r2SCAN disordered spins predicts that BaMn4O12 (space group Im-3m) (transition: Curie) has a mean-field Curie temperature from disordered spins of 483 K.